Zr$_{2}$CS$_{2}$ [I4/mmm]; optB88-vdW (remark: doubtful: it includes the strain energy of another functional's geometry); ΔH$_{f}$ -1.02 eV per atom
Fe$_{2}$CoPt$_{5}$Ni$_{2}$ [P4mm], +1% biaxial strain in the (100) plane, other dimensions held; GGA-PBE; calculated electronic band gap 0.00 eV